With HSE06-D3(BJ)//r²SCAN+rVV10, we obtain for the reaction Mg(tfac)2* → Mg vacancy + Mg(tfac)2(g) (tfac = trifluoroacetylacetonate) at a top Mg atom (originally bonded to 5 Cl) on MgCl2(10-14) (1.56 nm² cell) (remark: not checked against measurements) an energy change on desorption of the etch product of 2.35 eV. With r²SCAN+rVV10, we obtain for the reaction Al(OiPr)2* + F* → Al vacancy + AlF(OiPr)2(g) at a top Al atom (originally bonded to 6 F) on six-coordinate site of α-AlF3(01-12) (1.92 nm² cell) (remark: not checked against measurements; a state may be metastable) an energy change on desorption of the etch product of 6.37 eV. Calculations on the reaction Sn(DME)* + 4 F* → Sn vacancy + SnF4(DME)(g) (DME = 1,2-dimethoxyethane) at a top Sn atom (originally bonded to 6 F) on (001) facet of SnF4 (1.65 nm² cell) with RPBE//r²SCAN+rVV10 (remark: not checked against measurements) yield an energy change on desorption of the etch product of 1.26 eV. Calculations on the reaction ZrI2* + 2 F* → Zr vacancy + ZrF2I2(g) at a top Zr atom (originally bonded to 6 F) on amorphous ZrF4 (1.39 nm² cell) with rev-vdW-DF2//r²SCAN+rVV10 (remark: not checked against measurements; one site of one small amorphous model) yield an energy change on desorption of the etch product of 1.91 eV.